Formula; Case; Method; Remark; O 1s binding energy shift in the initial-state approximation, relative to the O mean in the pristine film [eV]; Initial-state O 1s core-level binding energy shift relative to the same atom in the defect-free structure [eV]
amorphous In-Ga-Zn oxide (In:Ga:Zn = 3:2:1); "O atom (bonded to 1 In and 2 Ga; 2.64 Å from the defect) at interstitial H (charge -1; as H on metal; nearest metals In at 1.8 Å, In at 1.9 Å, Ga at 2.9 Å, Ga at 3.0 Å and Ga at 3.1 Å)"; r2SCAN meta-GGA; "not checked against measurements; a learned potential made the glass; usually not the lowest form at this charge; includes a lasting rearrangement of the glass; without the cell's charged background, about 0.2 eV higher per unit of positive charge; with the core hole its sign may differ"; 0.21; -0.18
amorphous indium-gallium oxide (3:1 In:Ga); "O atom (bonded to 3 In; to 3 In and 1 Ga without the defect; 2.69 Å from the defect) at interstitial H (charge -1; as a hydroxyl; nearest metals Ga at 2.3 Å, In at 2.4 Å, Ga at 2.6 Å, In at 2.6 Å and In at 3.4 Å)"; r2SCAN meta-GGA; "not checked against measurements; a learned potential made the glass; it may ionize in a larger cell; metals trap two of the electrons, and in HSE06 such forms are almost never as stable as charge +1; without the cell's charged background, about 0.2 eV higher per unit of positive charge; with the core hole its sign may differ"; -0.69; -0.68
amorphous gallium-zinc oxide (5:1 Ga:Zn); "O atom (bonded to 3 Ga; 3.26 Å from the defect) at interstitial H (charge -1; as a hydroxyl; nearest metals Ga at 2.4 Å, Ga at 2.6 Å, Zn at 2.6 Å, Ga at 2.7 Å and Zn at 2.9 Å)"; r2SCAN meta-GGA; "not checked against measurements; a learned potential made the glass; metals trap two of the electrons; includes a lasting rearrangement of the glass; without the cell's charged background, about 0.2 eV higher per unit of positive charge; with the core hole its sign may differ"; -0.17; 0.11
amorphous InGaZnO_x (In/Ga/Zn molar ratio 5/1/6); "O atom (bonded to 2 In and 2 Zn; 2.92 Å from the defect) at an O vacancy holding one H (charge +1; as H on metal; the missing O was bonded to 3 In and 1 Zn; nearest metals Zn at 2.0 Å, In at 2.3 Å, In at 2.4 Å, In at 2.8 Å and In at 2.8 Å)"; r2SCAN meta-GGA; "not checked against measurements; a learned potential made the glass; without the cell's charged background, about 0.2 eV higher per unit of positive charge; with the core hole its sign may differ"; 0.09; -0.04
amorphous indium-gallium oxide (1:5 In:Ga); "O atom (bonded to 3 Ga; 3.54 Å from the defect) at an O vacancy (charge +2; the missing O was bonded to 4 Ga; nearest metals Ga at 2.2 Å, Ga at 2.3 Å, Ga at 3.1 Å, Ga at 3.1 Å and Ga at 3.1 Å)"; r2SCAN meta-GGA; "not checked against measurements; a learned potential made the glass; includes a lasting rearrangement of the glass; without the cell's charged background, about 0.2 eV higher per unit of positive charge; with the core hole its sign may differ"; 0.12; -0.44
amorphous gallium-zinc oxide (1:5 Ga:Zn); "O atom (bonded to 4 Zn; 3.23 Å from the defect) at an O vacancy (charge +2; the missing O was bonded to 4 Zn; nearest metals Zn at 2.1 Å, Zn at 2.6 Å, Zn at 2.7 Å, Zn at 2.8 Å and Zn at 3.4 Å)"; r2SCAN meta-GGA; "not checked against measurements; a learned potential made the glass; without the cell's charged background, about 0.2 eV higher per unit of positive charge; with the core hole its sign may differ"; -0.05; 0.12
amorphous In-Zn oxide (In:Zn = 5:1); "O atom (bonded to 3 In and 1 Zn; 3.99 Å from the defect) at interstitial H (charge -1; as H on metal; nearest metals In at 1.9 Å, In at 1.9 Å, In at 3.2 Å, In at 3.2 Å and In at 3.5 Å)"; r2SCAN meta-GGA; "not checked against measurements; a learned potential made the glass; usually not the lowest form at this charge; includes a lasting rearrangement of the glass; without the cell's charged background, about 0.2 eV higher per unit of positive charge; with the core hole its sign may differ"; -0.24; -0.10
amorphous gallium-zinc oxide (1:2 Ga:Zn); "O atom (bonded to 4 Zn; 3.96 Å from the defect) at interstitial H (charge +1; as a hydroxyl; nearest metals Ga at 2.4 Å, Zn at 2.5 Å, Zn at 2.6 Å, Zn at 2.8 Å and Ga at 2.9 Å)"; r2SCAN meta-GGA; "not checked against measurements; a learned potential made the glass; includes a lasting rearrangement of the glass; without the cell's charged background, about 0.2 eV higher per unit of positive charge; with the core hole its sign may differ"; 0.39; 0.29
amorphous InGaZnO_x (In/Ga/Zn molar ratio 2/1/3); "O atom (bonded to 3 In and 1 Ga; to 2 In, 1 Ga and 1 Zn without the defect; 2.17 Å from the defect) at an O vacancy holding one H (charge -1; as H on metal; the missing O was bonded to 2 In and 1 Ga; nearest metals Ga at 2.0 Å, In at 2.4 Å, In at 2.4 Å, Zn at 3.1 Å and Ga at 3.1 Å)"; r2SCAN meta-GGA; "not checked against measurements; a learned potential made the glass; it may ionize in a larger cell; metals trap two of the electrons, and in HSE06 such forms are almost never as stable as charge +1; includes a lasting rearrangement of the glass; without the cell's charged background, about 0.2 eV higher per unit of positive charge; with the core hole its sign may differ"; 0.38; -0.14
amorphous InGaZnO_x (In/Ga/Zn molar ratio 3/1/1); "O atom (bonded to 3 In and 1 Zn; 2.80 Å from the defect) at an O vacancy holding one H (charge -1; as H on metal; the missing O was bonded to 3 In and 1 Ga; nearest metals Ga at 1.6 Å, In at 1.8 Å, In at 2.3 Å, In at 2.7 Å and In at 3.4 Å)"; r2SCAN meta-GGA; "not checked against measurements; a learned potential made the glass; metals trap two of the electrons, and in HSE06 such forms are almost never as stable as charge +1; without the cell's charged background, about 0.2 eV higher per unit of positive charge; with the core hole its sign may differ"; 0.25; 0.24
amorphous indium-gallium oxide (2:1 In:Ga); "O atom (bonded to 2 In and 2 Ga; 2.51 Å from the defect) at an O vacancy holding one H (charge +1; as H on metal; the missing O was bonded to 2 In and 2 Ga; nearest metals In at 1.9 Å, Ga at 2.0 Å, In at 2.1 Å, Ga at 2.9 Å and Ga at 3.6 Å)"; r2SCAN meta-GGA; "not checked against measurements; a learned potential made the glass; includes a lasting rearrangement of the glass; without the cell's charged background, about 0.2 eV higher per unit of positive charge; with the core hole its sign may differ"; 0.70; 0.31
amorphous indium-zinc oxide (2:1 In:Zn); "O atom (bonded to 3 In and 1 Zn; 2.83 Å from the defect) at interstitial H (charge -1; as H on metal; nearest metals In at 1.9 Å, In at 2.0 Å, Zn at 2.5 Å, Zn at 2.8 Å and In at 3.0 Å)"; r2SCAN meta-GGA; "not checked against measurements; a learned potential made the glass; usually not the lowest form at this charge; without the cell's charged background, about 0.2 eV higher per unit of positive charge; with the core hole its sign may differ"; -0.12; -0.12